Computed values

Cd2 Hg1 S4 Zn1 (space group P-4m2, #115); r²SCAN; unit-cell parameter a: 4.061 angstrom; lattice parameter c: 11.67 angstrom